crystal	space group	method	result
Y10NiZn3	P6_3/mmc, no. 194	DFT (r2SCAN)	electron occupation of the 4d subshell per yttrium atom 2.2; yttrium 4d band centre (filled states only, Fermi level at zero) -1.23 eV; electron occupation of the 3d subshell per nickel atom 8.8; nickel 3d band centre (filled states only, Fermi level at zero) -2.41 eV; electron occupation of the 3d subshell per zinc atom 9.9; zinc 3d band centre (filled states only, Fermi level at zero) -6.98 eV
KDyMo2O8	Pbcn, no. 60	DFT (r2SCAN)	electron occupation of the 2p subshell per oxygen atom 4.8; occupied O 2p band center relative to the valence band maximum -2.03 eV
Ba3HfRu2O9	P63/mmc	DFT (r2SCAN)	electron occupation of the 2p subshell per oxygen atom 5.0; oxygen 2p band centre (filled states only, Fermi level at zero) -3.96 eV
C12H12N2O6	P-1, no. 2	r²SCAN+rVV10	electron occupation of the 2p subshell per carbon atom 2.5; occupied C 2p band center relative to the valence band maximum -5.34 eV; electron occupation of the 1s subshell per hydrogen atom 0.6; occupied H 1s band center relative to the valence band maximum -6.61 eV; electron occupation of the 2p subshell per oxygen atom 4.6; occupied O 2p band center relative to the valence band maximum -3.92 eV
SmZn12	I4/mmm, no. 139	DFT (r2SCAN)	electron occupation of the 5d subshell per samarium atom 3.4; samarium 5d band centre (filled states only, Fermi level at zero) -2.19 eV; electron occupation of the 3d subshell per zinc atom 10; zinc 3d band centre (filled states only, Fermi level at zero) -7.80 eV
SrCaAgSi3	Fmmm, no. 69	DFT (r2SCAN)	electron occupation of the 4d subshell per silver atom 9.8; silver 4d band centre (filled states only, Fermi level at zero) -5.71 eV; electron occupation of the 3p subshell per silicon atom 3.5; silicon 3p band centre (filled states only, Fermi level at zero) -2.96 eV
LiFePuO6	P4_2nm, no. 102	r²SCAN+U	electron occupation of the 2p subshell per oxygen atom 4.6; occupied O 2p band center relative to the valence band maximum -2.57 eV
Cu3Se4	C2/m, no. 12	DFT (r2SCAN)	electron occupation of the 3d subshell per copper atom 9.6; copper 3d band centre (filled states only, Fermi level at zero) -2.78 eV; electron occupation of the 4p subshell per selenium atom 4.5; selenium 4p band centre (filled states only, Fermi level at zero) -3.62 eV
Li4BeH6	Cc, no. 9	DFT (r2SCAN)	electron occupation of the 1s subshell per hydrogen atom 1.3; occupied H 1s band center relative to the valence band maximum -1.46 eV
Cd2PtBr8	C2/m, no. 12	r²SCAN+rVV10	electron occupation of the 4d subshell per cadmium atom 10; occupied Cd 4d band center relative to the valence band maximum -7.35 eV; electron occupation of the 5d subshell per platinum atom 8.3; occupied Pt 5d band center relative to the valence band maximum -3.50 eV; electron occupation of the 4p subshell per bromine atom 5.4; occupied Br 4p band center relative to the valence band maximum -1.72 eV
La4CoSn8	Pmm2, no. 25	DFT (r2SCAN)	electron occupation of the 5s subshell per tin atom 1.4; tin 5s band centre (filled states only, Fermi level at zero) -7.00 eV; electron occupation of the 5p subshell per tin atom 2.7; tin 5p band centre (filled states only, Fermi level at zero) -2.08 eV
ZnMn3Cr8S16	R3m, no. 160	DFT (r2SCAN)	electron occupation of the 3p subshell per sulfur atom 4.8; occupied S 3p band center relative to the valence band maximum -3.05 eV
Co2Se2ICl	Pmm2, no. 25	r²SCAN+rVV10	electron occupation of the 3d subshell per cobalt atom 7.7; cobalt 3d band centre (filled states only, Fermi level at zero) -1.74 eV; electron occupation of the 4p subshell per selenium atom 4.3; selenium 4p band centre (filled states only, Fermi level at zero) -3.93 eV; electron occupation of the 5p subshell per iodine atom 5.2; iodine 5p band centre (filled states only, Fermi level at zero) -2.67 eV
CoPt2Se6	C2/m, no. 12	r²SCAN+rVV10	electron occupation of the 3d subshell per cobalt atom 7.7; cobalt 3d band centre (filled states only, Fermi level at zero) -1.48 eV; electron occupation of the 5d subshell per platinum atom 8.4; platinum 5d band centre (filled states only, Fermi level at zero) -3.98 eV; electron occupation of the 4p subshell per selenium atom 4.3; selenium 4p band centre (filled states only, Fermi level at zero) -3.30 eV
Y2MgSn2	P4/mbm	DFT (r2SCAN)	electron occupation of the 4d subshell per yttrium atom 2.2; yttrium 4d band centre (filled states only, Fermi level at zero) -1.89 eV; electron occupation of the 5s subshell per tin atom 1.4; tin 5s band centre (filled states only, Fermi level at zero) -7.86 eV; electron occupation of the 5p subshell per tin atom 3.3; tin 5p band centre (filled states only, Fermi level at zero) -2.58 eV
Ca3Rh4Ga4	I-43m	DFT (r2SCAN)	electron occupation of the 4d subshell per rhodium atom 8.5; rhodium 4d band centre (filled states only, Fermi level at zero) -2.47 eV; electron occupation of the 4s subshell per gallium atom 1.3; gallium 4s band centre (filled states only, Fermi level at zero) -6.54 eV; electron occupation of the 4p subshell per gallium atom 2.4; gallium 4p band centre (filled states only, Fermi level at zero) -2.49 eV
CaZrAs2	R-3m, no. 166	DFT (r2SCAN)	electron occupation of the 4d subshell per zirconium atom 2.8; electron occupation of the 4s subshell per arsenic atom 1.7; arsenic 4s band centre (filled states only, Fermi level at zero) -10.54 eV; electron occupation of the 4p subshell per arsenic atom 4.3; arsenic 4p band centre (filled states only, Fermi level at zero) -2.45 eV
Ca2Ni4Ga3Ge	P-4m2, no. 115	DFT (r2SCAN)	electron occupation of the 4s subshell per germanium atom 1.5; germanium 4s band centre (filled states only, Fermi level at zero) -8.85 eV; electron occupation of the 4p subshell per germanium atom 3.2; germanium 4p band centre (filled states only, Fermi level at zero) -3.37 eV
SrCa3Pt	Cmmm, no. 65	DFT (r2SCAN)	electron occupation of the 5d subshell per platinum atom 9.6; platinum 5d band centre (filled states only, Fermi level at zero) -3.07 eV
Sr2MnSnSe5	Cmc21	r²SCAN+rVV10	electron occupation of the 3d subshell per manganese atom 5.3; occupied Mn 3d band center relative to the valence band maximum -2.41 eV; electron occupation of the 5s subshell per tin atom 1.3; occupied Sn 5s band center relative to the valence band maximum -7.59 eV; electron occupation of the 5p subshell per tin atom 2.0; electron occupation of the 4p subshell per selenium atom 5.0
Zr2TaRu5Si2	P4/mbm, no. 127	DFT (r2SCAN)	electron occupation of the 3p subshell per silicon atom 2.7; silicon 3p band centre (filled states only, Fermi level at zero) -4.92 eV
YFe4Ge2	P42/mnm	DFT (r2SCAN)	electron occupation of the 4p subshell per germanium atom 3.3; germanium 4p band centre (filled states only, Fermi level at zero) -3.50 eV
ZrTi2Ni4As4	Pm	DFT (r2SCAN)	electron occupation of the 4s subshell per arsenic atom 1.6; arsenic 4s band centre (filled states only, Fermi level at zero) -12.24 eV; electron occupation of the 4p subshell per arsenic atom 3.8; arsenic 4p band centre (filled states only, Fermi level at zero) -4.46 eV
MoCo2Rh	Amm2, no. 38	DFT (r2SCAN)	electron occupation of the 4d subshell per molybdenum atom 5.3; molybdenum 4d band centre (filled states only, Fermi level at zero) -3.18 eV; electron occupation of the 3d subshell per cobalt atom 7.7; cobalt 3d band centre (filled states only, Fermi level at zero) -2.38 eV; electron occupation of the 4d subshell per rhodium atom 8.2; rhodium 4d band centre (filled states only, Fermi level at zero) -3.51 eV
C16H11BrCl2O2	P-1, no. 2	r²SCAN+rVV10	electron occupation of the 2p subshell per carbon atom 2.7; occupied C 2p band center relative to the valence band maximum -5.21 eV; electron occupation of the 1s subshell per hydrogen atom 0.7; occupied H 1s band center relative to the valence band maximum -5.90 eV; electron occupation of the 2p subshell per oxygen atom 4.4; occupied O 2p band center relative to the valence band maximum -3.98 eV
V6Mo5Sb	Immm, no. 71	DFT (r2SCAN)	electron occupation of the 3d subshell per vanadium atom 3.9; vanadium 3d band centre (filled states only, Fermi level at zero) -1.81 eV; electron occupation of the 4d subshell per molybdenum atom 5.4; molybdenum 4d band centre (filled states only, Fermi level at zero) -2.29 eV; electron occupation of the 5s subshell per antimony atom 1.4; antimony 5s band centre (filled states only, Fermi level at zero) -11.18 eV
La2U2S9	Pmma	DFT (r2SCAN)	electron occupation of the 5d subshell per lanthanum atom 1.7; electron occupation of the 4f subshell per lanthanum atom 0.2; lanthanum 4f band centre (filled states only, Fermi level at zero) -2.17 eV; electron occupation of the 6d subshell per uranium atom 2.5; electron occupation of the 5f subshell per uranium atom 2.8; uranium 5f band centre (filled states only, Fermi level at zero) -1.06 eV
ZrCo4Pd	F-43m	DFT (r2SCAN)	electron occupation of the 4d subshell per zirconium atom 3.2; zirconium 4d band centre (filled states only, Fermi level at zero) -2.71 eV; electron occupation of the 3d subshell per cobalt atom 7.7; cobalt 3d band centre (filled states only, Fermi level at zero) -2.86 eV; electron occupation of the 4d subshell per palladium atom 9.3; palladium 4d band centre (filled states only, Fermi level at zero) -3.31 eV
NaLa2InSe4	P2/m, no. 10	r²SCAN+rVV10	electron occupation of the 5d subshell per lanthanum atom 1.7; electron occupation of the 4f subshell per lanthanum atom 0.2; occupied La 4f band center relative to the valence band maximum -2.32 eV; electron occupation of the 5s subshell per indium atom 1.9; occupied In 5s band center relative to the valence band maximum -3.20 eV; electron occupation of the 5p subshell per indium atom 1.0
La6CoRh2Pd	R3, no. 146	DFT (r2SCAN)	electron occupation of the 4d subshell per rhodium atom 8.3; rhodium 4d band centre (filled states only, Fermi level at zero) -2.74 eV; electron occupation of the 4d subshell per palladium atom 9.2; palladium 4d band centre (filled states only, Fermi level at zero) -3.69 eV
C17H13FO4S	P-1, no. 2	r²SCAN+rVV10	electron occupation of the 3p subshell per sulfur atom 2.8; occupied S 3p band center relative to the valence band maximum -5.80 eV; electron occupation of the 2p subshell per fluorine atom 5.2; occupied F 2p band center relative to the valence band maximum -6.96 eV
Li3(NH2)2I	Cmc2_1, no. 36	DFT (r2SCAN)	electron occupation of the 2p subshell per nitrogen atom 4.6; occupied N 2p band center relative to the valence band maximum -2.58 eV; electron occupation of the 1s subshell per hydrogen atom 0.4; occupied H 1s band center relative to the valence band maximum -5.34 eV; electron occupation of the 5p subshell per iodine atom 5.6; occupied I 5p band center relative to the valence band maximum -1.29 eV